Simulation summary

| Formula | Symmetry | Theory | Formation energy per atom [eV atom⁻¹] | experimental value |
|---|---|---|---|---|
| double perovskite Ba2MgWO6 | Fm-3m | r2SCAN meta-GGA | -3.02 | - |
| Mn4KAsSe3 | Cmcm | r2SCAN meta-GGA | -0.90 | - |
| LiTa3N4 | Pmma | r2SCAN meta-GGA | -1.36 | - |
| SnZn2HgPd4 | P4/mmm | r2SCAN meta-GGA | -0.41 | - |
| NaAsF4 | P2_12_12 | r2SCAN meta-GGA | -2.51 | - |
| SrZnBiF | P4/nmm | r2SCAN meta-GGA | -1.86 | - |
| KB2H7 | I-4 | GGA-PBE | -0.23 | - |
| BiLaBa2O6 | R-3 | r2SCAN meta-GGA | -2.60 | - |
| α-Fe2O3 | R-3c | r2SCAN meta-GGA | -1.53 | formation enthalpy = -824.2 kJ/mol (α, 298 K) |
| V2Mg3O5 | C2/m | r2SCAN meta-GGA | -2.67 | - |
| Au2KAs4 | I4/mmm | r2SCAN meta-GGA | -0.14 | - |
| Ca4SrSe5 | I4/mmm | vdW-DF-cx | -2.10 | - |
| Sr3ICl5 | R3m | HSE06+D3 | -2.66 | - |
| Gd2LiRbS4 | Cmcm | r2SCAN+rVV10 | -2.12 | - |
| VMnNa2Br6 | R3 | r2SCAN meta-GGA | -1.43 | - |
| AuCsC2 | P4/mmm | r2SCAN+rVV10 | 0.17 | - |
| MnRb3F6 | I4_1/a | r2SCAN+U | -2.99 | - |
| VCrCoO7 | P-1 | r2SCAN+U | -1.67 | - |
| In2Ni5Co | Amm2 | r2SCAN meta-GGA | 0.00 | - |
| Sn5Li13 | P-3m1 | GGA-PBE | -0.41 | - |
| WIBr2 | Cc | r2SCAN+U | -0.45 | - |
| SrTl2F4 | Pbam | GGA-PBE | -2.62 | - |
| MnRa2Cl6 | Fm-3m | r2SCAN+U | -2.43 | - |
| vanadium nitride (VN) | R-3m | GGA-PBE | -1.08 | VN (B1, Fm-3m): formation enthalpy = -217.3 kJ/mol |
| Sn2Cu5Te7 | C2 | r2SCAN+rVV10 | -0.16 | - |
| iron thioaluminate (FeAl2S4) | P-3m1 | r2SCAN+rVV10 | -1.01 | - |
| In3Pt3Mg3Nd | P-6m2 | r2SCAN meta-GGA | -0.68 | - |
| NiBaSb | P-6m2 | r2SCAN+rVV10 | -0.70 | - |
| BiGa3InSb3 | R3m | r2SCAN+rVV10 | -0.14 | - |
| Rb3AlF6 | Fm-3m | r2SCAN meta-GGA | -3.41 | - |
| IrOs4Nb2Ta | Cmmm | r2SCAN meta-GGA | -0.27 | - |
| CoICl | I2_12_12_1 | r2SCAN+U+rVV10 | -0.62 | - |